{"compound": "aqueous [Sn(C2H7NO)(OH)(H2O)]⁺", "system": "distorted seesaw, singlet, ligand bound by 1 alcohol OH and 1 amine N, protonated at coordinated alcohol O; ligand, in any protonation state: ethanolamine", "method": "ωB97M-V/SMD//B3LYP-D4 with no outer waters", "Wiberg bond order from Sn to the ligand's amine N": 0.44, "Wiberg bond order from Sn to the ligand's alcohol OH": 0.21, "Wiberg bond order from Sn to hydroxide": 0.66, "Wiberg bond order from Sn to water": 0.22}